DFT results

GGA-PBE gives the (110) surface of rock-salt NaBr [Fm-3m] (4.2 Å film) a calculated energy band gap of 3.9 eV. In experiments on bulk NaBr (NaCl structure, Fm-3m), the band gap is 7.5 eV.